La₄Zr₃O₁₂ (space group P1̄) / r²SCAN / electron density of states mass: 3.1 m_e / effective density of conduction states at 300 K: 1.4e+20 per cm³ / distance to the next conduction band: 0.38 eV / hole mass: 5.3 m_e / hole density of states mass: 8.6 m_e / effective density of valence states at 300 K: 6.3e+20 per cm³
Rb₃SrNi₂F₉ (space group P3̄m1) / r²SCAN+U / electron density of states mass: 17 m_e / effective density of conduction states at 300 K: 1.8e+21 per cm³ / distance to the next conduction band of its spin: 0.05 eV / distance to the next valence band of its spin: 0.00 eV